Computed values

## Mg2SiTeSe3 in Cm
r²SCAN results
formation energy from the elements: -0.93 eV atom⁻¹

## MgCdGe2As4 in I-4
r²SCAN results
formation energy from the elements: -0.26 eV atom⁻¹